Calculated properties

Calculations on CaLi2Pb2Y (C2/m) with vdW-DF2 yield a calculated band gap of 0.00 eV.
Calculations on IrPdYb (Imma) with SCAN yield an energy of formation of -0.85 eV/atom.
Calculations on Al5As3Sb2(010) (Imm2) (10.4 Å thin film) with HSE yield a mean distance to the nearest neighbour of 2.490 Å, a distance between the film's outermost nuclei of 8.778 Å and a shortest distance between two atoms of 2.425 Å.
Calculations on As2FeHf4Zr2 (Amm2) with vdW-DF-cx yield a density of states within about 0.4 eV of the Fermi level of 0.810 states/eV per atom.
Calculations on Ag substituting for Pt in Ir3Pt (C2/m) (1 in 9) with MACE-MPA-0 (machine-learned potential) yield a substitution energy of 0.62 eV.
With GGA-PBEsol, we obtain for the (110) surface of NbW5Mo4 (P4/mmm) (8.9 Å film) (remark: doubtful) a density of states within about 0.2 eV of the Fermi level of 0.784 states/eV per atom.
Calculations on the (11-20) surface of BaPdAg2 (R-3m) (6.9 Å film) with r²SCAN yield a surface energy of 0.81 J/m2.
Calculations on the neutral manganese vacancy in Mg2MnSe3 (Cm) (supercell size: 30 atoms, reference: pure elements) with GGA-PBEsol (remark: not the ground state; doubtful: it relaxed to a cell whose proportions differ from the given one's by over 8%) yield a defect formation energy of 1.95 eV.